Computed values

## rhombohedral MgCd3Te8 (space group R-3)
r2SCAN+rVV10 results
net spin moment: 0.0 Bohr magnetons per atom

## orthorhombic CaScO(BO3) (space group Pnma)
r2SCAN, harmonic results
lowest Γ-point optical phonon frequency (r2SCAN, negative if imaginary): 85 cm^-1
highest Γ-point phonon frequency without LO-TO splitting (r2SCAN): 1363 cm^-1
wavenumber of the lowest-lying phonon that doubles the primitive unit cell at the r2SCAN level (negative for an unstable mode): 52 cm^-1
frequency of the leading phonon instability in r²SCAN (negative, 0 if no mode is unstable): 0 cm^-1
highest phonon frequency calculated with r2SCAN: 1373 cm^-1
average phonon frequency (r2SCAN): 469 cm^-1

## cubic LiAl5S8 (space group P4_332)
r2SCAN meta-GGA results
ΔE_f: -1.3 eV/atom

## tetragonal Zn3CoS4 (space group I-42m), temperature: 300
r2SCAN meta-GGA results
four-phonon (4ph) share of scattering among the phonons responsible for heat transport at 300 K from the Peierls–Boltzmann equation in r2SCAN: 20.3 %
thermal-conductivity-weighted median phonon mean free path at 300 K from r2SCAN BTE calculations: 394.2 nm

## rhombohedral Ti6Be2C7 (space group R-3m)
r2SCAN meta-GGA results
electrical resistivity of a square nanowire 8 nm wide at 300 K (r2SCAN): 36.3 μΩ·cm

## rhombohedral NaTmO2 (space group R-3m), temperature: 300, mass of: Na, mass: 4.0
Boltzmann equation in r2SCAN, with Na's mass set to 4 results
wave-like tunneling fraction of the lattice thermal conductivity at 300 K from the Boltzmann transport equation in r2SCAN with the mass of one element altered: 1.19 %
four-phonon contribution to the total scattering rate of heat-carrying phonons at 300 K with one element's mass modified (BTE, r2SCAN): 7.5 %
phonon MFP at 50% κ_L accumulation at 300 K from the r2SCAN BTE with the atomic mass of one element modified: 50.0 nm
lattice thermal conductivity along the a axis at 300 K from the Boltzmann transport equation in r2SCAN with the atomic mass of one element changed: 22.76 W/(m·K)
b-direction κ_ph at 300 K from the Peierls–Boltzmann equation at the r²SCAN level, with one element assigned a different atomic mass: 22.76 W/(m·K)
lattice thermal conductivity along the c axis at 300 K (BTE, r2SCAN, one element's mass modified): 5.05 W/(m·K)

## monoclinic ScHO (space group P2_1/c)
r2SCAN+rVV10 results
calculated band gap: 3.8 eV

## K2NiF4-type Ba2RuO4 (space group I4/mmm)
r2SCAN meta-GGA results
ΔE_f: -2.3 eV/atom

## K2Cu3Se3 (space group P63/mcm)
r2SCAN+rVV10 results
theoretical density: 4.00 g/cm3
energy relative to competing phases: 95 meV atom⁻¹
cohesive energy (E_coh): 3.42 eV/atom
density of states at the Fermi level: 0.22 per eV per atom

## CdO (space group Fm-3m), (100) surface
r2SCAN meta-GGA results
surface energy γ: 0.8 J m-2
observed: CdO (Fm-3m): mean surface energy = 0.5 J/m² (rough surface enthalpy from heat of dissolution of powder, heat of solution calorimetry)

## trigonal KLiNb2Se4 (space group P-3m1)
HSE06 hybrid DFT results
electron Fermi-surface complexity factor calculated with the HSE06 hybrid functional: 6.5
effective mass m* of electrons along the axis of smallest mass from the HSE06 hybrid functional: 0.51 m0
maximum eigenvalue of the electron effective mass tensor at the HSE06 level: 1.09 m0
smallest HSE06 direct gap between the first and second conduction bands near the band edge: 0.03 eV
assured electron complexity factor (HSE06): 6.5
assured m*_DOS,e (HSE06): 2.75 m0

## cubic K2PbUO6 (space group Fm-3m), (1 0 0) surface plane
r2SCAN meta-GGA results
valence band maximum below the vacuum level: 4.8 eV